Simulation summary

DFT-PBEsol predicts that Nb4IrCu3 (No. 123) has a density of 10.60 g/cm³, an average nearest-neighbor distance ⟨dNN⟩ of 2.731 Å, a unit-cell parameter a of 5.476 Å, a c of 3.941 Å and a mean distance d_avg of the 8 nearest atoms from the Nb site of 2.748 Å.

DFT-PBE gives CuPbP2 (No. 122) a density of 6.018 g/cm³, an average nearest-neighbor distance ⟨dNN⟩ of 2.381 Å, a unit-cell parameter a of 5.650 Å, a c of 11.50 Å and a mean distance d_avg of the 4 nearest atoms from the Pb site of 2.669 Å.

DFT-PBE gives Co2PtPd (No. 47) (spins alternating (110) planes) a density of 12.97 g/cm³ and an average nearest-neighbor distance ⟨dNN⟩ of 2.643 Å.

When LiBr (Fm-3m) is measured, the density is 3.46 g/cm³ (rock-salt) and a = 5.5 Å (rock-salt, powder X-ray diffraction). DFT-PBEsol gives rock-salt LiBr (Fm-3m) a density of 3.643 g/cm³, an average nearest-neighbor distance ⟨dNN⟩ of 2.705 Å, a unit-cell parameter a of 5.410 Å and a mean distance d_avg of the 6 nearest atoms from the Br site of 2.705 Å.

In the lab, GeSSe (α) shows a density of 4 g/cm³. DFT (LDA) predicts that GeSSe (No. 1) has a density of 4.310 g/cm³, an average nearest-neighbor distance ⟨dNN⟩ of 2.270 Å, a unit-cell parameter a of 6.112 Å, a cell length b of 6.113 Å and a c of 7.730 Å.

DFT-PBEsol gives Sn4SSe3 (No. 123) a density of 6.038 g/cm³, an average nearest-neighbor distance ⟨dNN⟩ of 2.915 Å, a unit-cell parameter a of 4.167 Å, a c of 11.78 Å and a mean distance d_avg of the 6 nearest atoms from the Sn site of 2.946 Å.

DFT-PBE predicts that Co3Pd (No. 12) has a density of 9.624 g/cm³, an average nearest-neighbor distance ⟨dNN⟩ of 2.497 Å, a unit-cell parameter a of 8.528 Å, a cell length b of 2.610 Å, a c of 4.477 Å and a lattice angle β of the conventional cell of 101.3 deg.

DFT-PBE gives Ga2NP (No. 156) a density of 4.758 g/cm³, an average nearest-neighbor distance ⟨dNN⟩ of 2.105 Å, a unit-cell parameter a of 3.561 Å, a c of 23.44 Å and a mean distance d_avg of the 4 nearest atoms from the P site of 2.298 Å.